Simulation summary

Y6Hg2AlIn3 (space group I4mm)
functional: DFT (PBEsol)
density of electronic states g(E) within roughly 0.4 eV on either side of the Fermi level: 0.677 states/eV per atom
Voigt–Reuss–Hill shear modulus: 29.09 GPa
aggregate Young's modulus Y (VRH): 76.45 GPa
elastic constant C11: 123.5 GPa
elastic constant C12: 19.50 GPa
elastic constant C13: 62.17 GPa

Sb4Si3GeS4 (space group I-42m)
functional: TM
density of electronic states g(E) within roughly 0.4 eV on either side of the Fermi level: 0.448 states/eV per atom